First-principles data

r2SCAN+rVV10 run on SiH2I2 on bare alpha-Al2O3(0001), coverage 0.73 per nm², intact (remark: at best metastable, as a reacted form is lower in r2SCAN+rVV10) finished: shortest bond from adsorbate I to surface Al = 2.90 Å, shortest bond from adsorbate H to surface Al = 1.78 Å, shortest bond from adsorbate Si to surface O = 1.69 Å, largest change in I-Si bond length on adsorption = 0.187 Å, largest change in Si-H bond length on adsorption = 0.168 Å